First-principles data

α-quartz SiO2(0001) with 9.7 × 10¹⁴ F atoms/cm², etch step (*O)2SiF2 + CF2(g) → (*O)SiF2-CF2-*O (CF2 inserting into the Si-O back bond), 1.44 nm² slab model
functional: r2SCAN+rVV10
remark: charges from the smooth valence density
Σq_Bader (gas-derived atoms, TS): -0.18 e
net Bader charge on the atoms originating from the gas, with the products adsorbed: -0.10 e